Simulation summary

CeN (space group Fm-3m) was studied in B3LYP, where its Ce spin magnetic moment ms equals 0.93 μB.

Within AM05, filled skutterudite CeRu4P12 is found to have a Ce spin magnetic moment ms of 0.00 μB.